DFT results

ZnFe(CO3)2 (space group R-3) | r2SCAN+U | bulk modulus B: 130 GPa
Ba2GaGeN (space group P21/m) | r²SCAN | bulk modulus B: 44 GPa
palladium diselenide (space group C2/c) | r²SCAN | bulk modulus B: 54 GPa
Co4ZnSi3 (space group R3) | r²SCAN | bulk modulus B: 212 GPa